Simulation summary

Compound, Symmetry, Case, Theory, Remark, Result
single Nb atom on freestanding monolayer 1H-MoTe₂ with a V_Mo defect, -, -, HSE06+rVV10 on r2SCAN+rVV10 geometries, the same calculation in r2SCAN+rVV10 missed its lab check, "E_sheet + E_free atom − E_sheet+atom at the most stable site 11.49 eV; transition-state energy relative to the isolated atom, for passage through the sheet -4.24 eV; energy at the most stable site relative to an adatom on the pristine sheet -9.18 eV; energy relative to an adatom on the pristine sheet at the transition state for passing through -1.94 eV"
Cu, Fm-3m, "Ta_Cu–F_Cu defect pair, 108-site supercell, 2.01 Å apart, on lattice sites 2.53 Å apart, sharing 4 host neighbours", RPBE on rescaled r2SCAN geometries, "the same calculation in r2SCAN missed its lab check on indium's pairs in Cu and Ag; the interaction reaches far, so further shells and periodic images may matter", pair binding energy (positive when binding is favorable) 0.579 eV
Al1 Ru1, Pm-3m, "substitutional-interstitial Si-O pair (Si on the Al site), CsCl type structure, 108-site supercell, 4.46 Å apart, sharing no host neighbours, O beside 2 Al and 2 Ru", r²SCAN, not checked against measurements, pair binding energy (positive when binding is favorable) 0.001 eV
one Zr atom on a free-standing 1H-MoSe₂ sheet missing one complete MoSe_6 trigonal prism, -, -, RPBE on r2SCAN+rVV10 geometries, the same calculation in r2SCAN+rVV10 missed its lab check; includes a lasting relaxation of the sheet; the empty opening is metastable, "E_sheet + E_free atom − E_sheet+atom at the most stable site 8.54 eV; transition-state energy relative to the isolated atom, for passage through the sheet -8.33 eV; energy at the most stable site relative to an adatom on the pristine sheet -6.66 eV; energy relative to an adatom on the pristine sheet at the transition state for passing through -6.45 eV"
Ni1 Si1, Pnma, "C-O pair (both atoms off-center substitutionals on Ni sites), MnP type structure, 96-site supercell, 2.78 Å apart, on lattice sites 2.65 Å apart, sharing no host neighbours, C beside 4 Si and 1 Ni, O beside 3 Si", RPBE on rescaled r2SCAN geometries, "not checked against measurements; may include binding to the vacancies beside the guests; the interaction reaches far, so further shells and periodic images may matter", pair binding energy (positive when binding is favorable) 0.642 eV
Mo, Im-3m, "Si-O pair (Si on Mo's site and interstitial O), 108-site supercell, 2.76 Å apart, sharing no host neighbours, O beside 5 Mo", RPBE on rescaled r2SCAN geometries, "not checked against measurements; the interaction reaches far, so further shells and periodic images may matter", pair binding energy (positive when binding is favorable) 0.220 eV
one Pb atom on free-standing monolayer 1H-MoS2 with O in place of both S atoms of one column, -, -, HSE06+rVV10 on r2SCAN+rVV10 geometries, the same calculation in r2SCAN+rVV10 missed its lab check, "E_sheet + E_free atom − E_sheet+atom at the most stable site 1.28 eV; transition-state energy relative to the isolated atom, for passage through the sheet 4.56 eV; energy at the most stable site relative to an adatom on the pristine sheet -0.17 eV; energy relative to an adatom on the pristine sheet at the transition state for passing through 5.67 eV"
one Nb atom on freestanding single-layer graphene hosting a DV(555-777) defect, -, -, rev-vdW-DF2 on r2SCAN+rVV10 geometries, the same calculation in r2SCAN+rVV10 missed its lab check, "E_sheet + E_free atom − E_sheet+atom at the most stable site 3.69 eV; transition-state energy relative to the isolated atom, for passage through the sheet -0.48 eV; energy at the most stable site relative to an adatom on the pristine sheet -2.22 eV; energy relative to an adatom on the pristine sheet at the transition state for passing through 0.99 eV"
Ir, Fm-3m, "Mn-C pair (Mn on Ir's site and interstitial C), 108-site supercell", RPBE on rescaled r2SCAN geometries, not checked against measurements; the functionals find different magnetic states, "binding energy (most stable structure identified, positive for attraction and negative for repulsion) 0.301 eV"
one H atom on free-standing graphene with a divacancy whose 4 rim atoms are replaced by N and O in turn, -, -, RPBE-D3(0) on r2SCAN+rVV10 geometries, barely checked against measurements, "atomic binding energy at the strongest binding site (free-atom reference, exothermic positive) 3.00 eV; deepest-site binding energy relative to ½ H₂ (negative if favourable) -0.71 eV; energy relative to an adatom on the pristine sheet, at its deepest site -2.17 eV"
Ru, P6₃/mmc, "substitutional-interstitial Cu-H pair (Cu on the Ru site), 96-site supercell, 3.28 Å apart, sharing 3 host neighbours, H beside 6 Ru", RPBE on rescaled r2SCAN geometries, not checked against measurements, pair binding energy (positive when binding is favorable) 0.041 eV
"Nb adatom on free-standing 1H-MoSe₂ monolayer with a MoSe_3 vacancy cut from the upper face, one Mo removed with three of its Se neighbours", -, -, RPBE on r2SCAN+rVV10 geometries, the same calculation in r2SCAN+rVV10 missed its lab check, "E_sheet + E_free atom − E_sheet+atom at the most stable site 7.65 eV; transition-state energy relative to the isolated atom, for passage through the sheet -7.35 eV; energy at the most stable site relative to an adatom on the pristine sheet -5.95 eV; energy relative to an adatom on the pristine sheet at the transition state for passing through -5.65 eV"
one Cs atom on free-standing monolayer 1H-MoS₂ with O substituting both S atoms of one column, -, -, RPBE on r2SCAN+rVV10 geometries, the same calculation in r2SCAN+rVV10 missed its lab check, "E_sheet + E_free atom − E_sheet+atom at the most stable site 1.74 eV; transition-state energy relative to the isolated atom, for passage through the sheet 11.18 eV; energy at the most stable site relative to an adatom on the pristine sheet -0.36 eV; energy relative to an adatom on the pristine sheet at the transition state for passing through 12.56 eV"
one Si atom on a free-standing hexagonal BN monolayer with one N atom and its three nearest neighbours removed and each of the 6 pore-edge atoms saturated by one H, -, -, rev-vdW-DF2 on r2SCAN+rVV10 geometries, barely checked against measurements, "atomic binding energy at the strongest binding site (free-atom reference, exothermic positive) 0.92 eV; energy relative to an adatom on the pristine sheet, at its deepest site -0.15 eV"
Al, Fm-3m, "Cu on one Al site paired with S displaced from the center of a second, vacant Al site, 108-site supercell, 2.34 Å apart, on lattice sites 2.82 Å apart, sharing no host neighbours, S beside 4 Al", PBEsol on rescaled r2SCAN geometries, the same calculation in r2SCAN missed its lab check on indium's pairs in Cu and Ag; may include binding to the vacancy beside S; may not be converged with the k-mesh, pair binding energy (positive when binding is favorable) 0.088 eV
one Zr atom on free-standing monolayer 1H-MoS2 with Re in place of one Mo, -, -, HSE06+rVV10 on r2SCAN+rVV10 geometries, the same calculation in r2SCAN+rVV10 missed its lab check; a lower state that displaces an atom of the sheet isn't counted, E_sheet + E_free atom − E_sheet+atom at the most stable site 3.90 eV; energy at the most stable site relative to an adatom on the pristine sheet -0.77 eV
"one Cr atom on free-standing monolayer 1H-MoS2 with one S vacancy in the upper face, at 4% biaxial tension", -, -, RPBE on r2SCAN+rVV10 geometries, the same calculation in r2SCAN+rVV10 missed its lab check, E_sheet + E_free atom − E_sheet+atom at the most stable site 2.57 eV; energy at the most stable site relative to an adatom on the pristine sheet -1.39 eV
Rh, Fm-3m, "Ti–Ti solute pair (both atoms on Rh lattice sites), 108-site supercell", RPBE on rescaled r2SCAN geometries, "the same calculation in r2SCAN missed its lab check on indium's pairs in Cu and Ag; the interaction reaches far, so further shells and periodic images may matter", "binding energy (most stable structure identified, positive for attraction and negative for repulsion) -0.068 eV"
"one rhodium atom on an unsupported, defect-free monolayer of 1T-PtSe₂", -, -, HSE06+rVV10 on r2SCAN+rVV10 geometries, "the same calculation in r2SCAN+rVV10 missed its lab check; may not be converged; at its deepest site the atom has taken the place of one Pt, which it pushed off", E_sheet + E_free atom − E_sheet+atom at the most stable site 2.44 eV
"free-standing defect-free h-BN monolayer with one In adatom, at 2% biaxial tensile strain", -, -, rev-vdW-DF2 on r2SCAN+rVV10 geometries, the same calculation in r2SCAN+rVV10 missed its lab check, "E_sheet + E_free atom − E_sheet+atom at the most stable site 0.30 eV; transition-state energy relative to the isolated atom, for passage through the sheet 8.59 eV"
one C atom on free-standing graphene with a divacancy rebuilt as three pentagons and three heptagons, -, -, RPBE-D3(0) on r2SCAN+rVV10 geometries, barely checked against measurements, "atomic binding energy at the strongest binding site (free-atom reference, exothermic positive) 3.93 eV; energy relative to an adatom on the pristine sheet, at its deepest site -2.79 eV"
one Cl atom on suspended monolayer hexagonal BN with a tetravacancy of one B and its three bonded neighbours, -, -, rev-vdW-DF2 on r2SCAN+rVV10 geometries, barely checked against measurements, "atomic binding energy at the strongest binding site (free-atom reference, exothermic positive) 2.14 eV; deepest-site binding energy relative to ½ Cl₂ (negative if favourable) -0.72 eV; energy relative to an adatom on the pristine sheet, at its deepest site -1.39 eV"
Co, Fm-3m, "substitutional-interstitial Mn-O pair (Mn on the Co site), 108-site supercell", PBEsol on rescaled r2SCAN geometries, not checked against measurements; the functionals find different magnetic states, "binding energy (most stable structure identified, positive for attraction and negative for repulsion) 0.300 eV"
one N atom on free-standing graphene with a divacancy rebuilt as three pentagons and three heptagons, -, -, RPBE-D3(0) on r2SCAN+rVV10 geometries, barely checked against measurements, "atomic binding energy at the strongest binding site (free-atom reference, exothermic positive) 3.43 eV; deepest-site binding energy relative to ½ N₂ (negative if favourable) 1.60 eV; energy relative to an adatom on the pristine sheet, at its deepest site -2.77 eV"
one Bi atom on an unsupported 1H-MoS₂ monolayer in which a single Mo is replaced with Re, -, -, RPBE on r2SCAN+rVV10 geometries, the same calculation in r2SCAN+rVV10 missed its lab check; may not be converged, E_sheet + E_free atom − E_sheet+atom at the most stable site 0.21 eV; energy at the most stable site relative to an adatom on the pristine sheet -0.26 eV
"one In atom on free-standing pristine monolayer 1H-MoS2, at 6% biaxial tension", -, -, RPBE on r2SCAN+rVV10 geometries, the same calculation in r2SCAN+rVV10 missed its lab check, "E_sheet + E_free atom − E_sheet+atom at the most stable site 1.51 eV; transition-state energy relative to the isolated atom, for passage through the sheet 2.42 eV"
single Cs atom on freestanding GaS monolayer with one S vacancy in the top S layer, -, -, r2SCAN+rVV10, this method missed its lab check, "E_sheet + E_free atom − E_sheet+atom at the most stable site 2.58 eV; transition-state energy relative to the isolated atom, for passage through the sheet 2.74 eV; most favourable site energy per Cs atom relative to bulk Cs -1.80 eV; E_f of the penetration transition state (μ_Cs = bulk Cs) 3.52 eV; energy at the most stable site relative to an adatom on the pristine sheet -1.10 eV; energy relative to an adatom on the pristine sheet at the transition state for passing through 4.22 eV"